Computed values

When the uncharged aqueous species [Hf(C$_4$H$_2$O$_4$)(OH)$_2$(H$_2$O)$_5$] (dodecahedral, singlet, ligand bound by 1 carboxyl O; ligand, in any protonation state: maleate) is calculated with ωB97M-V/SMD//B3LYP-D4 with no outer waters, the IAO-derived charge on the hafnium atom is 1.71 e, the intrinsic atomic orbital charge on the maleate ligand is -1.36 e, the average IAO charge per water ligand is 0.13 e, the ⟨q$_{IAO}$⟩ of the OH ligands is -0.50 e and the most positive H atomic charge (IAO) is 0.432 e.